First-principles data

Q: What does r2SCAN meta-GGA give for CoFe3 (Cmme)?
A: The volume-specific absorption cross-section σ_abs/V of a small sphere in H₂O (400–700 nm) is 16 μm²/μm³ and the volume-specific absorption cross-section σ_abs/V of a small sphere in H₂O (700–1350 nm) is 5.7 μm²/μm³.

Q: What does r2SCAN meta-GGA give for Y3PdCu2 (Cmmm)?
A: The volume-specific absorption cross-section σ_abs/V of a small sphere in H₂O (400–700 nm) is 31 μm²/μm³ and the volume-specific absorption cross-section σ_abs/V of a small sphere in H₂O (700–1350 nm) is 7.2 μm²/μm³.